Task: estimate the PBEsol on r2SCAN+rVV10 geometries result for a slab model of the orthorhombic Pca21 HfO2 (111) surface (free-standing, 5 cation layers) (polar axis c, with 1 × (O added as a peroxide) on each face per 45 Å² cell) (remark: not checked against measurements; includes the effect of the field from its faces' net charge).
Answer: surface excess energy per unit area relative to the parent crystal and gaseous O2 at 0 K, averaged over both sides 1.446 J/m², total energy referenced to the bulk monoclinic (P21/c) crystal and isolated O2 molecules at T = 0 K 465.5 meV per cation and adsorption energy per O atom as peroxide, relative to the bare film and O2 (negative if favorable) 0.068 eV

Q: What does PBEsol on r2SCAN+rVV10 geometries give for a slab model of the orthorhombic Pca21 Hf0.5Zr0.5O2 (101) surface (free-standing, 8 cation layers) (polar axis c, Hf and Zr in alternate planes, in-plane lattice relaxed, with areas as cut, bare, faces named by its polarization as cut) (remark: not checked against measurements; the film left that phase as it relaxed, and what it became depends on the search)?
A: The slab energy in excess of the bulk crystal divided by the total area of both surfaces is 1.086 J/m², the total energy relative to the bulk m-phase (P21/c) is 367.0 meV per cation and the vacuum level (VL) offset of the +P face with respect to the −P face is 0.18 eV.

Q: What does HSE06 on r2SCAN+rVV10 geometries give for a slab model of the orthorhombic Pca21 ZrO2 (001) surface (free-standing, 2 cation layers) (polar axis c, in-plane lattice relaxed, with areas as cut, bare, faces named by its polarization as cut) (remark: not checked against measurements; the film left that phase as it relaxed, and what it became depends on the search)?
A: The slab energy in excess of the bulk crystal divided by the total area of both surfaces is 0.610 J/m², the total energy relative to the bulk m-phase (P21/c) is 571.0 meV per cation and the vacuum level (VL) offset of the +P face with respect to the −P face is 0.00 eV.